Calculated properties

crystal	case	functional	remark	result
the second transition state in the aqueous cleavage of the Si-Si bond of Si(SiH3)2(OH)-SiH3 (a cluster model of silicon) by F⁻	1 further explicit water, etchant at 1 mol/L, associative path; at this point: Si-Si breaks	B3LYP-D4/C-PCM	-	Si-Si bond distance (bond to the leaving group) 3.253 Å; imaginary frequency magnitude 115 1/cm
first transition state in the aqueous oxidation of the Si-Si bond of Si(SiH3)3-SiH3 (a cluster model of silicon) by HO2⁻	3 further explicit waters, etchant at 1 mol/L, multistep oxidation; at this point: Si-O forms	B3LYP-D4/C-PCM	-	Si-Si bond distance (bond to the leaving group) 2.340 Å; imaginary frequency magnitude 36 1/cm
second transition state in the aqueous cleavage of the Si-Si bond of Si(SiH3)(OH)2-SiH3 (a cluster model of silicon) by water (helped by NH3)	3 further explicit waters, etchant at 1 mol/L, associative path; at this point: Si-Si breaks and H transfer	B3LYP-D4/C-PCM	-	Si-Si bond distance (bond to the leaving group) 2.985 Å; imaginary frequency magnitude 109 1/cm
intermediate in the aqueous cleavage of the Si-Si bond of SiH3-SiH3 (a cluster model of silicon) by water	3 further explicit waters, in pure water, direct path with no adduct; at this point: with the bond broken and a new group on the center	B3LYP-D4/C-PCM	-	Si-Si bond distance (bond to the leaving group) 4.231 Å; Si-O bond length (entering group) 1.661 Å; angle subtended at the central atom by the added group and the leaving group 40 °
intermediate in the aqueous oxidation of the Si-Si bond of Si(SiH3)2(OH)-SiH3 (a cluster model of silicon) by H2O2	6 further explicit waters, etchant at 1 mol/L, multistep oxidation; at this point: adduct	B3LYP-D4/C-PCM	-	Si-Si bond distance (bond to the leaving group) 2.357 Å
the second transition state in the aqueous cleavage of the Si-Si bond of Si(OH)3-SiH3 (a cluster model of silicon) by OH⁻	2 further explicit waters, etchant at 1 mol/L, associative path; at this point: Si-Si breaks	B3LYP-D4/C-PCM	-	Si-Si bond distance (bond to the leaving group) 2.964 Å; imaginary frequency magnitude 148 1/cm
the second transition state in the aqueous cleavage of the Si-Si bond of Si(BH3⁻)(SiH3)(OH)-SiH3 (a cluster model of silicon with boron) by OH⁻	3 further explicit waters, etchant at 1 mol/L, associative path; at this point: Si-Si breaks	B3LYP-D4/C-PCM	continuum solvation is poor at so high a charge	Si-Si bond distance (bond to the leaving group) 3.043 Å; imaginary frequency magnitude 69 1/cm
first transition state in the aqueous cleavage of the Si-Si bond of SiH(OH)-SiH2 in the ring SiH(OH)(SiH2)4 (a cluster model of amorphous silicon) by OH⁻	3 further explicit waters, etchant at 1 mol/L, direct path with no adduct; at this point: Si-O forms, Si-Si breaks and H transfer	B3LYP-D4/C-PCM	-	Si-Si bond distance (bond to the leaving group) 2.425 Å; imaginary frequency magnitude 112 1/cm; forming Si–O bond distance 2.244 Å; forming bond–leaving group bond angle 176 °
gas-phase oxidative addition MoCp2 + Si2H6 → Mo(SiH3)2Cp2	-	ωB97X-D3(BJ)	-	Si–Si distance of the broken bond in the product 3.12 Å; Si–Si Mayer bond order in the product (cleaved bond) 0.05; d(Mo–Si) of the new bond in the product 2.49 Å; charge on the molybdenum centre in the product by Hirshfeld partitioning 0.30 e
reaction SiH(CH$_3$)$_3$(g) + Si$_2$H$_6$(g) → CH$_3$Si(CH$_3$)$_2$SiH$_3$(g) + SiH$_4$(g)	-	ωB97X-D3(BJ)	-	Si-Si distance (new bond in the first product) 2.33 Å; Si-Si Mayer bond order (new bond in the first product) 0.93; Hirshfeld partial charge on Si at the reaction center of the first product 0.29 e; distance between the newly bonded Si and H atoms in the second product 1.48 Å; Mayer bond index for the Si-H bond formed in the second product 0.96; net charge on Si in the second product from Hirshfeld population analysis 0.29 e
TS of the addition reaction WO$_2$Cl$_2$(g) + Si$_2$H$_6$(g) → W(SiH$_3$O)$_2$Cl$_2$(g)	on the singlet surface	ωB97X-D3(BJ)	spin-contaminated	breaking Si–Si bond length 2.58 Å; breaking Si···Si Mayer bond order 0.63; Si-O distance (shorter forming bond) 1.98 Å; Si-O Mayer bond order (shorter forming bond) 0.55; Si-O distance (longer forming bond) 2.00 Å; Si-O Mayer bond order (longer forming bond) 0.53
the intermediate in the aqueous oxidation of the Si-Si bond of Si(OH)2F-SiH3 (a cluster model of silicon) by peracetic acid	3 further explicit waters, etchant at 1 mol/L, multistep oxidation; at this point: adduct	B3LYP-D4/C-PCM	-	Si-Si bond distance (bond to the leaving group) 2.366 Å
the third transition state in the aqueous cleavage of the Si-Si bond of SiH(OH)-SiH2 in the ring SiH(OH)(SiH2)4 (a cluster model of amorphous silicon) by HF	3 further explicit waters, etchant at 1 mol/L, associative path; at this point: H transfer	B3LYP-D4/C-PCM	-	Si-Si bond distance (bond to the leaving group) 4.428 Å; imaginary frequency magnitude 812 1/cm
the gas-phase silylation Ni(acac)2 + Si2H6 → Ni(SiH3)(acac) + SiH3OC(CH3)(CHC(CH3)(O))	acac: acetylacetonate	ωB97X-D3(BJ)	-	bond length r(Si–Si) for the reacting bond of reactant 2 2.33 Å; Mayer bond order (MBO) of the second reactant's reacting Si–Si bond 0.95; Hirshfeld partial charge on Si at the reaction site of the second reactant 0.2 e
first transition state in the aqueous cleavage of the Si-Si bond of Si(SiH3)(OH)2-SiH3 (a cluster model of silicon) by H2F3⁻	3 further explicit waters, etchant at 1 mol/L, associative path; at this point: Si-F forms and 3 H transfers	B3LYP-D4/C-PCM	-	Si-Si bond distance (bond to the leaving group) 2.342 Å; imaginary frequency magnitude 97 1/cm; forming Si–F bond distance 2.116 Å; forming bond–leaving group bond angle 78 °
first transition state in the aqueous oxidation of the Si-Si bond of SiF-Si across the dimer of a nine-atom cage cut from Si(100) and capped with H (a cluster model of silicon) by HO2⁻	3 further explicit waters, etchant at 1 mol/L, multistep oxidation; at this point: Si-O forms and H transfer	B3LYP-D4/C-PCM	-	Si-Si bond distance (bond to the leaving group) 2.372 Å; imaginary frequency magnitude 373 1/cm; forming Si–O bond distance 2.248 Å; forming bond–leaving group bond angle 83 °
intermediate in the aqueous cleavage of the Si-Si bond of Si(OH)3-SiH3 (a cluster model of silicon) by HF2⁻	1 further explicit water, etchant at 1 mol/L, associative path; at this point: adduct	B3LYP-D4/C-PCM	-	Si-Si bond distance (bond to the leaving group) 2.352 Å; Si-F bond length (entering group) 1.767 Å; angle subtended at the central atom by the added group and the leaving group 87 °
first transition state in the aqueous oxidation of the Si-Si bond of SiH2(OH)-Si(OH)3 (a cluster model of silicon) by peracetic acid	3 further explicit waters, etchant at 1 mol/L, multistep oxidation; at this point: Si-O forms	B3LYP-D4/C-PCM	-	Si-Si bond distance (bond to the leaving group) 2.348 Å; imaginary frequency magnitude 91 1/cm
second transition state in the aqueous cleavage of the Si-Si bond of Si(OH)-Si under the dimer of a nine-atom cage cut from Si(100) and capped with H (a cluster model of silicon) by HF	3 further explicit waters, etchant at 1 mol/L, associative path; at this point: Si-Si breaks	B3LYP-D4/C-PCM	-	Si-Si bond distance (bond to the leaving group) 3.477 Å; imaginary frequency magnitude 78 1/cm
the second intermediate in the aqueous oxidation of the Si-Si bond of SiHF2-SiH3 (a cluster model of silicon) by HO2⁻	3 further explicit waters, etchant at 1 mol/L, multistep oxidation; at this point: with the bond whole	B3LYP-D4/C-PCM	-	Si-Si bond distance (bond to the leaving group) 2.359 Å
the second transition state in the aqueous oxidation of the Si-Si bond of SiH2(OH)-SiH2PH2 (a cluster model of phosphorus-doped silicon) by HO2⁻	3 further explicit waters, etchant at 1 mol/L, multistep oxidation; at this point: Si-O forms, Si-Si breaks, O-O breaks and H transfer	B3LYP-D4/C-PCM	-	Si-Si bond distance (bond to the leaving group) 2.493 Å; imaginary frequency magnitude 316 1/cm
the first transition state in the aqueous oxidation of the Si-Si bond of Si(OH)3-SiH3 (a cluster model of silicon) by H2O2	no further explicit waters, etchant at 1 mol/L, multistep oxidation; at this point: Si-O forms and H transfer	B3LYP-D4/C-PCM	-	Si-Si bond distance (bond to the leaving group) 2.329 Å; imaginary frequency magnitude 315 1/cm; forming Si–O bond distance 2.201 Å; forming bond–leaving group bond angle 78 °
transition state in the aqueous oxidation of the Si-Si bond of SiH2-SiH2 in the ring SiH2(SiH2)3 (a cluster model of amorphous silicon) by H2O2	3 further explicit waters, etchant at 1 mol/L, one-step oxidation; at this point: 2 Si-O bonds form, Si-Si breaks, O-O breaks and 3 H transfers	B3LYP-D4/C-PCM	-	Si-Si bond distance (bond to the leaving group) 2.486 Å; imaginary frequency magnitude 466 1/cm; forming Si–O bond distance 1.815 Å; forming bond–leaving group bond angle 74 °
the intermediate in the aqueous cleavage of the Si-Si bond of Si(SiH3)F2-SiH3 (a cluster model of silicon) by HF	2 further explicit waters, etchant at 1 mol/L, associative path; at this point: adduct	B3LYP-D4/C-PCM	-	Si-Si bond distance (bond to the leaving group) 2.350 Å
intermediate in the aqueous cleavage of the Si-Si bond of Si(SiH3)F2-SiH3 (a cluster model of silicon) by water (helped by NH3)	3 further explicit waters, etchant at 1 mol/L, associative path; at this point: adduct	B3LYP-D4/C-PCM	-	Si-Si bond distance (bond to the leaving group) 2.354 Å; Si-O bond length (entering group) 1.700 Å; angle subtended at the central atom by the added group and the leaving group 118 °
the third transition state in the aqueous oxidation of the Si-Si bond of SiF-Si across the dimer of a nine-atom cage cut from Si(100) and capped with H (a cluster model of silicon) by HO2⁻	3 further explicit waters, etchant at 1 mol/L, multistep oxidation; at this point: Si-O forms, O-O breaks and 2 H transfers	B3LYP-D4/C-PCM	-	Si-Si bond distance (bond to the leaving group) 4.083 Å; imaginary frequency magnitude 464 1/cm
the first transition state in the aqueous cleavage of the Si-Si bond of Si(OH)F2-SiH3 (a cluster model of silicon) by HF2⁻	3 further explicit waters, etchant at 1 mol/L, associative path; at this point: Si-F forms and H transfer	B3LYP-D4/C-PCM	-	Si-Si bond distance (bond to the leaving group) 2.326 Å; imaginary frequency magnitude 146 1/cm; forming Si–F bond distance 2.302 Å; forming bond–leaving group bond angle 74 °
second intermediate in the aqueous oxidation of the Si-Si bond of SiH(OH)-Si on an edge of a ten-atom cage cut from silicon and capped with H, as on a (100) face (a cluster model of silicon) by H2O2	3 further explicit waters, etchant at 1 mol/L, multistep oxidation; at this point: adduct	B3LYP-D4/C-PCM	-	Si-Si bond distance (bond to the leaving group) 2.455 Å
first intermediate in the aqueous cleavage of the Si-Si bond of SiH(OSiH3)(SiH3)-SiH3 (a cluster model of silicon's native oxide) by OH⁻	3 further explicit waters, etchant at 1 mol/L, associative path; at this point: adduct	B3LYP-D4/C-PCM	-	Si-Si bond distance (bond to the leaving group) 2.358 Å
first transition state in the aqueous cleavage of the Si-Si bond of Si(OH)3-SiH3 (a cluster model of silicon) by HF2⁻	3 further explicit waters, etchant at 1 mol/L, associative path; at this point: Si-F forms	B3LYP-D4/C-PCM	-	Si-Si bond distance (bond to the leaving group) 2.334 Å; imaginary frequency magnitude 107 1/cm; forming Si–F bond distance 2.298 Å; forming bond–leaving group bond angle 76 °
transition state in the aqueous cleavage of the Si-Si bond of SiH3-SiH3 (a cluster model of silicon) by HF with HCl	3 further explicit waters, etchant at 1 mol/L, its parts already together, direct path with no adduct; at this point: Si-F forms, Si-Si breaks and 2 H transfers	B3LYP-D4/C-PCM	-	Si-Si bond distance (bond to the leaving group) 2.656 Å; imaginary frequency magnitude 150 1/cm; forming Si–F bond distance 1.785 Å; forming bond–leaving group bond angle 169 °
the second intermediate in the aqueous cleavage of the Si-Si bond of Si(SiH3)2(OH)-SiH3 (a cluster model of silicon) by HF	6 further explicit waters, etchant at 1 mol/L, associative path; at this point: with the bond broken and a new group on the center	B3LYP-D4/C-PCM	-	Si-Si bond distance (bond to the leaving group) 4.141 Å; Si-F bond length (entering group) 1.645 Å; angle subtended at the central atom by the added group and the leaving group 104 °